First-principles data

Sc$_5$Pt$_4$Zn (space group P4/mmm); optB88-vdW (remark: doubtful: it includes the strain energy of another functional's geometry); ΔE$_f$ -1.16 eV atom⁻¹
Y$_6$AsN$_2$S$_2$ (space group C2/m); SevenNet-0 (machine-learned potential); ΔE$_f$ -1.56 eV atom⁻¹
Zr2TiRuN4 (space group P21/m); hybrid DFT (HSE06) (remark: doubtful: it includes the strain energy of another functional's geometry); ΔE$_f$ -1.30 eV atom⁻¹
Hg$_2$Zn$_3$Se$_2$Te$_3$ (space group R3m); BEEF-vdW (remark: doubtful: it includes the strain energy of another functional's geometry); ΔE$_f$ -0.32 eV atom⁻¹